DFT results

crystal & space group & theory & lowest zone-center optical phonon frequency (negative if imaginary) [cm⁻¹] \\
\hline
Ti$_3$S$_5$Se & Cm & rVV10 & 57.25 \\